First-principles data

| Formula | Space group | Method | Result |
|---|---|---|---|
| BiLaRb2Te4 | P2/m, #10 | r2SCAN+rVV10 | nearest-neighbour Bi–Te distance 3.18 Å; nearest-neighbour La–Te distance 3.23 Å; nearest-neighbour Rb–Te distance 3.62 Å |
| CuI2O2Sr2 | I4/mmm, #139 | r2SCAN+U+rVV10 | average Bader volume per Sr atom 17.1 Å3; average Bader volume per Cu atom 10.9 Å3; average Bader volume per O atom 13.0 Å3; average Bader volume per I atom 44.6 Å3 |
| AgBiIn2 | R3m, #160 | r2SCAN+rVV10 | volume 26.5 A^3/atom |
| Cr3GaTe8V | R3m, #160 | HSE06 hybrid DFT | theoretical E_gap 0.00 eV |
| CaGaIn | C2/m, #12 | r2SCAN meta-GGA | imaginary part of the interband dielectric function at 3 eV 16; imaginary part of the interband dielectric function at 5 eV 4.9 |
| MnNa6Te4 | P6_3mc, #186 | r2SCAN+rVV10 | theoretical E_gap 2.27 eV |
| Au3LaZn4 | P4/mmm, #123 | r2SCAN meta-GGA | product of resistivity and electron mean free path along the least favourable axis 19.1 ×10⁻¹⁶ Ω m² |
| At4LiSb | C2/m, #12 | HSE06 hybrid DFT | theoretical E_gap 1.37 eV |
| NiPd3Sb2 | Cmc21 | r2SCAN meta-GGA | reflectance at 450 nm 54 %; reflectance at 550 nm 57 %; reflectance at 633 nm 60 %; reflectance at 650 nm 60 % |
| Ga9Pd2Sc3 | Immm, #71 | r2SCAN meta-GGA | hyperbolic bandwidth 0.00 eV; average interband dielectric loss factor ε″ over the 800–2500 nm band 38 |
| GeLaOsSi | P2_1/m, #11 | r2SCAN meta-GGA | La 5d PDOS at E_F (states/eV/La atom) 0.42; La 4f PDOS at E_F (states/eV/La atom) 0.085; Os 5d PDOS at E_F (states/eV/Os atom) 0.42; Ge 4s PDOS at E_F (states/eV/Ge atom) 0.047; Ge 4p PDOS at E_F (states/eV/Ge atom) 0.22; Si 3p PDOS at E_F (states/eV/Si atom) 0.16 |
| C3Hf4Ru12 | P4/mmm, #123 | r2SCAN meta-GGA | nearest-neighbour Ru–C distance 1.94 Å; nearest-neighbour Ru–Ru distance 2.74 Å; nearest-neighbour Hf–Ru distance 2.75 Å |
| FeNi2 | I4_1/amd, #141 | r2SCAN meta-GGA | plasma energy ħω_p 6.07 eV; r.m.s. Fermi speed 3.85 ×10⁵ m/s; ρ_0 × λ 9.76 ×10⁻¹⁶ Ω m²; smallest intraband plasma frequency 6.07 eV; maximum plasma frequency 6.09 eV; ρ × λ (best axis) 9.34 ×10⁻¹⁶ Ω m² |
| Ca3Fe2Ge7 | Cmmm, #65 | r2SCAN meta-GGA | Ca 3d PDOS at E_F (states/eV/Ca atom) 0.26; Fe 3d PDOS at E_F (states/eV/Fe atom) 1.14; Ge 4s PDOS at E_F (states/eV/Ge atom) 0.059; Ge 4p PDOS at E_F (states/eV/Ge atom) 0.34 |
| CuLa4Pt3 | Pm, #6 | r2SCAN meta-GGA | volume-normalized absorption cross section of a small nanosphere in water (400–700 nm) 18 μm²/μm³; volume-normalized absorption cross section of a small nanosphere in water (700–1350 nm) 6.7 μm²/μm³ |
| C2Na2O6Zn | R-3, #148 | r2SCAN meta-GGA | in-plane (ab) electron effective mass 0.73 mₑ; electron effective mass along the c axis 0.97 mₑ |
| B6Co21Mn2 | Fm-3m, #225 | r2SCAN meta-GGA | magnetic moment on the manganese atom 3.46 Bohr magnetons; magnetic moment on the boron atom -0.13 Bohr magnetons |
| AlGa2La6 | Immm, #71 | r2SCAN meta-GGA | La 5d PDOS at E_F (states/eV/La atom) 0.86; La 4f PDOS at E_F (states/eV/La atom) 0.082; Ga 4s PDOS at E_F (states/eV/Ga atom) 0.012; Ga 4p PDOS at E_F (states/eV/Ga atom) 0.45; Al 3p PDOS at E_F (states/eV/Al atom) 0.39 |
| FeIrSc | Imma, #74 | r2SCAN meta-GGA | saturation magnetic polarisation J_s 0.63 T; Fermi-level spin polarization -10 % |
| NaZn(OH)3·3H2O | P-1, #2 | r2SCAN+rVV10 | m_e* 0.52 mₑ |
| AsCeFO4 | Pnma, #62 | r2SCAN meta-GGA | stiffness coefficient c44 28.6 GPa; stiffness coefficient c55 49.9 GPa; stiffness coefficient c66 17.5 GPa |
| B2CoHf2 | Cmmm, #65 | r2SCAN meta-GGA | bare conduction-electron plasma energy E_p 4.25 eV; minimum unscreened ħω_p over polarizations 3.32 eV; first (lowest) plasmon energy 20.17 eV; solar absorptance of an opaque sample 50 %; daylight transmittance of a 10 nm film 31 %; hyperbolic bandwidth 0.00 eV |
| Nb2TaTi | P4/mmm, #123 | r2SCAN meta-GGA | Ti-site μ_spin magnitude (incl. SOC) 0.38 Bohr magnetons |
| Np3Si2 | P4/mbm | r2SCAN meta-GGA | product of resistivity and electron mean free path along the least favourable axis 27.4 ×10⁻¹⁶ Ω m²; spin polarization of the current -10 % |